At the DD-RSH-CAM level, F incorporated on the S sublattice in 3R-MoS2 in No. 160 (on the 3a site with 3 Mo neighbours at a mean 2.40 Å) (remark: this method missed its lab check) shows a highest stable charge of 1 e and a lowest stable charge of -1 e.

According to r2SCAN with semicore states, an In atom (bonded to 5 O at 2.04 to 2.23 Å) (the lower in coupling of 2 such) in low-density a-InGaZnO4 model with ρ = 4.75 g·cm⁻³ (defect-free, quenched sample 8) (remark: such values missed their lab check, which had only other elements; a learned potential made the glass) has a quadrupole coupling C_Q of ¹¹⁵In of -328 MHz.

According to r²SCAN, H_i near the Al2O3/GaN(0001) interface (5.1 Å into the GaN from interface 2, the N face, (000-1), of GaN against Al2O3, bonded to 1 N at charge +1, bonded to 3 Ga at charge -1) (remark: one site in one model; one charge is only metastable; the same calculation in HSE06 missed its lab check) has a transition level above valence band of GaN (+1/0) of 3.21 eV.

According to r2SCAN+rVV10 with HSE06 band edges + a hydrogenic model with r2SCAN's band mass, Ti on In's site in zinc-blende InAs in F-43m (remark: spin-orbit coupling matters here, and is left out; less sure for a partly filled d or f shell; this method missed its lab check) has a transition level above valence band (+1/0) of 0.42 eV and a transition level below conduction band (+1/0) of 0.00 eV.

At the r²SCAN level, an H atom (of a hydroxyl; nearest O at 0.995 and 1.68 Å; its O has In at 2.14 Å (which has 6 O), In at 2.25 Å (6 O), In at 2.27 Å (6 O)) at an O vacancy holding two H (charge +2; as one H on metal and a hydroxyl; the missing O was bonded to 1 In and 2 Ga; nearest metals In at 1.8 Å, Ga at 1.8 Å, Ga at 2.7 Å, Ga at 2.9 Å and Ga at 3.5 Å) in amorphous In-Ga oxide (In:Ga = 3:1) (remark: such values missed their lab check, which had only other elements; a learned potential made the glass) shows a quadrupole coupling C_Q of ²H of 0.202 MHz and a field-gradient asymmetry η of 0.01.

At the HSE06-D3(BJ)//r2SCAN+rVV10 level, a neutral P atom on N's site in H-covered AlN(0001)-2×2 with N adatoms (1.00 nm² cell) (remark: its k-points omit Γ, so the gap may be too wide) shows a calculated gap of the thin slab with its surface states (with P in an adatom's place) of 4.31 eV, a highest occupied level of the slab (with P in an adatom's place, relative to vacuum) of -6.31 eV, a lowest unoccupied level of the slab (with P in an adatom's place, relative to vacuum) of -2.00 eV, a calculated gap of the thin slab with its surface states (with P in the second atomic layer) of 4.90 eV, a highest occupied level of the slab (with P in the second atomic layer, relative to vacuum) of -6.49 eV and a lowest unoccupied level of the slab (with P in the second atomic layer, relative to vacuum) of -1.59 eV.

At the r2SCAN+rVV10 level, antipolar orthorhombic (Pbca) HfO2 doped with 3.12 cat.% Mg, charge-compensated by oxygen vacancies on 1.56% of the O sites (clamped to the polar phase's (111) plane at +3% biaxial strain, in its own lowest orientation, one quasi-random Hf31MgO63 cell) (remark: not checked against measurements) shows a shortest edge of the pseudocubic cell of 5.073 Å, a middle edge of the pseudocubic cell of 5.109 Å and a longest edge of the pseudocubic cell of 5.290 Å.

According to LDA, monoclinic (P21/c) Hf0.5Zr0.5O2 with Ti on 25% of the cation sites (stress-free, one quasi-random Hf12Zr12Ti8O64 cell) has a mean static permittivity (at fixed strain) of 22.2, a lowest principal static permittivity (at fixed strain) of 17.0, a middle principal static permittivity (at fixed strain) of 23.4 and a highest principal static permittivity (at fixed strain) of 26.3.

At the ωB97M-V//ωB97X-D3(BJ) level, the gas-phase dissociative electron attachment e⁻ + Co2(CO)8 → Co(CO)4⁻ + Co(CO)4 (remark: not checked against measurements) shows a thermochemical threshold energy at 0 K of -1.69 eV.

According to r2SCAN+rVV10//rev-vdW-DF2, the reaction cyclo[CH2CH2CH2CHCHCH]* → chd* + H* on Si-terminated C49-TiSi2(021) (axes a < c < b) (chd: 1,3-cyclohexadiene) (remark: the same calculation in rev-vdW-DF2 missed its lab check; the surface itself rearranges) has an activation barrier from the adsorbed reactant of 1.25 eV.

At the LAK + Landauer transport level, the Ni-decorated (10-12)[1-210] symmetric tilt grain boundary in hcp Ru (substituting for Ru, 5.84 solute atoms per nm²) (remark: the same calculation in r2SCAN missed its lab check on pure metals' clean boundaries; may not be converged) shows a specific resistance added to the clean boundary's of -0.091 fΩ m², a specific resistance of 0.459 fΩ m², a mean electron reflection probability of 44.5 % and a Landauer conductance per area of 0.9701 ×10¹⁵ S/m².

At the RPBE level, a single adatom of Mo on Cu(100) with one quarter of its top-layer sites taken by Ni (remark: not checked against measurements; functionals disagree on its spin; the added element's arrangement is assumed) shows a hopping diffusion barrier in the easiest direction of 0.777 eV.